Li2FeSiO4 (P4/nmm) by r²SCAN+U -> net magnetic moment μ 0.0 μB/atom